{"formula": "L10 IrMn", "xc": "DFT-LDA", "DOS within ~0.4 eV of EF [states/eV per atom]": 1.085, "maximum local spin moment [μB]": 2.224}
{"formula": "TaVC2", "sg": "P4/mmm", "xc": "HISS", "DOS within ~0.4 eV of EF [states/eV per atom]": 0.362, "largest normal-mode wavenumber at the simulation cell's Brillouin-zone center [1/cm]": 745.0, "excess enthalpy over a mechanical mixture of Fm-3m TaC and Fm-3m VC [meV/atom]": 86.44}
{"formula": "ZrTi3S7Se", "sg": "P3m1", "xc": "optB88-vdW", "DOS within ~0.4 eV of EF [states/eV per atom]": 0.284}
{"formula": "TaWTi2S8", "sg": "P3m1", "xc": "HSE06+D3(BJ)", "DOS within ~0.4 eV of EF [states/eV per atom]": 0.212}
{"formula": "Mg2BC2", "sg": "I4/mmm", "xc": "HSE06 hybrid DFT", "DOS within ~0.4 eV of EF [states/eV per atom]": 0.163, "largest normal-mode wavenumber at the simulation cell's Brillouin-zone center [1/cm]": 1492}
{"formula": "Fe2Sb2O7", "sg": "C2/m", "xc": "r2SCAN meta-GGA", "remark": "not the ground state", "DOS within ~0.4 eV of EF [states/eV per atom]": 0.241, "near-EF spin polarization [%]": -85.79, "Hill shear modulus [GPa]": 25.80, "Young's modulus (Voigt–Reuss–Hill average) [GPa]": 70.15, "maximum local spin moment [μB]": 3.606, "Poisson's ratio (Hill)": 0.359}
{"formula": "Mg2LaGdSc4Pt4", "sg": "C2/m", "xc": "DFT (PBEsol)", "DOS within ~0.4 eV of EF [states/eV per atom]": 0.845, "near-EF spin polarization [%]": -9.14, "Hill shear modulus [GPa]": 26.22, "Young's modulus (Voigt–Reuss–Hill average) [GPa]": 70.96, "largest normal-mode wavenumber at the simulation cell's Brillouin-zone center [1/cm]": 301.5, "maximum local spin moment [μB]": 7.065}
{"formula": "TiCoAl2", "sg": "Cmmm", "xc": "MS0", "DOS within ~0.4 eV of EF [states/eV per atom]": 0.596}
{"formula": "ZrSc2Pt3Pd3In3", "sg": "Imm2", "xc": "HSE06 hybrid DFT", "DOS within ~0.4 eV of EF [states/eV per atom]": 0.404}
{"formula": "Ti2Si", "sg": "I4/mcm", "xc": "vdW-DF3-opt1", "DOS within ~0.4 eV of EF [states/eV per atom]": 0.669}
{"formula": "Ag2CdSe4", "sg": "I41/a", "xc": "DFT (PBEsol)", "DOS within ~0.4 eV of EF [states/eV per atom]": 0.361, "Hill shear modulus [GPa]": 12.16, "Young's modulus (Voigt–Reuss–Hill average) [GPa]": 34.03, "elastic modulus C11 [GPa]": 70.72, "elastic modulus C12 [GPa]": 34.95, "elastic modulus C13 [GPa]": 60.29}
{"formula": "BaPtNi", "sg": "Imma", "xc": "DFT (PBEsol)", "DOS within ~0.4 eV of EF [states/eV per atom]": 0.553, "largest normal-mode wavenumber at the simulation cell's Brillouin-zone center [1/cm]": 177.7}
{"formula": "ordered Pd3In1.5Ga0.5Tl", "sg": "Cmmm", "xc": "DFT (PBEsol)", "DOS within ~0.4 eV of EF [states/eV per atom]": 0.348}
{"formula": "Ga2AlN2P", "sg": "P3m1", "xc": "revTPSS", "DOS within ~0.4 eV of EF [states/eV per atom]": 0.064}
{"formula": "IrRhPt10", "sg": "C2/m", "case": "+1.5% biaxial strain in the (001) plane", "xc": "HSE06 hybrid DFT", "DOS within ~0.4 eV of EF [states/eV per atom]": 1.123, "E_strained − E_unstrained [meV/atom]": 3.951, "mean biaxial stress (tension positive) [GPa]": 2.660}
{"formula": "La2ScRhZn2", "sg": "I4/mmm", "xc": "SG4", "DOS within ~0.4 eV of EF [states/eV per atom]": 0.868}